Computed values

Crystal  Symmetry  Case  Method  Remark  Result
ScZrSe3  P-6c2  -  r²SCAN  -  bulk modulus 47 GPa
Ga3Al2As4Sb  Cm  (010) surface, 6.1 Å film  r²SCAN  -  electron affinity 4.83 eV
MgY2Ga2  P4/mbm  (100) surface, 7.3 Å film  GGA-PBEsol  doubtful  density of states within about 0.2 eV of the Fermi level 1.055 states/eV per atom
TiNi3Zn2  P-3m1  -  HISS  -  density of states within about 0.4 eV of the Fermi level 0.470 states/eV per atom
Ba2SbTe5  I4mm  -  optB88-vdW  -  density of states within about 0.4 eV of the Fermi level 0.261 states/eV per atom
HfPt2O6  P-31m  (11-20) surface, 10.4 Å film  GGA-PBEsol  -  ionization potential 6.20 eV
Tl2WCl4Br2  C2/m  -  PET-OMat-S (machine-learned potential)  -  volume 30.9 Å³/atom
Al3PAsSb  C2221  (110) surface, 11.0 Å film  TASK  -  calculated smallest direct gap 0.835 eV
cesium diiodobromide  Pnma  -  HISS+SOC  -  calculated band gap 3.15 eV
zircon-type thulium orthovanadate  -  (100) surface, 3.5 Å film  PBEsol+SOC  -  electron affinity 6.36 eV
TaIrO4  C2/m  -  r²SCAN+D3(BJ)-ATM  -  calculated smallest direct gap 1.523 eV
CuZnOS  P3m1  (11-20) surface, 8.3 Å film  PBEsol+DMFT  -  calculated band gap 0.00 eV
Hf2CuSi4  Cmcm  (001) surface, 7.3 Å film  BEEF-vdW  doubtful: it includes the strain energy of another functional's geometry  surface energy 1.90 J/m2
Au6Cu5  Immm  (001) surface, 5.9 Å film  r²SCAN  doubtful  work function 4.96 eV
ZrSnSe4  Cmc21  -  HSE06+D3(BJ)  -  calculated band gap 1.05 eV
TiTa2VSi8  C2  H_i×, 36-atom cell  GGA-PBEsol  -  density of states within about 0.4 eV of the Fermi level 0.438 states/eV per atom